Calculated properties

[PBE+D3(BJ)] monoclinic SnGeSe₂S₂ (P2/m, No. 10): volume = 22.6 A^3/atom
[PBE] monoclinic AlGaLi₂O₄ (C2/m, No. 12), (010) surface, 5.8-Å-thick slab: surface energy σ = 1.53 J/m²
[PBEsol] monoclinic Be₂Si₂As₃P (Pm, No. 6): theoretical energy gap = 0.00 eV
[HSE06@PBE] orthorhombic BiLiSeTe (Pmn2₁, No. 31), (100) surface, 6.7-Å-thick slab: theoretical energy gap = 1.07 eV
[rev-vdW-DF2] CdSiCl6 (R3), sheet, 1 layer: valence band maximum below the vacuum level = 7.70 eV
[PBE] η-Sn₄Au (Ccce, No. 68), (001) surface, 6.6-Å-thick slab (remark: doubtful): density of electronic states g(E) within roughly 0.2 eV on either side of the Fermi level = 0.425 states/eV per atom
[SCAN] Ga2AlP3 (P3m1): theoretical widest DOS gap near the Fermi level E_F = 1.848 eV, theoretical E_gap (HOMO-LUMO) = 1.848 eV
[PET-OMat-S (machine-learned potential)] Ta2Nb2CN3 (P3m1), neutral Ta vacancy (next to 6 N), 32-atom cell, from the pure elements: ΔE_f = 3.66 eV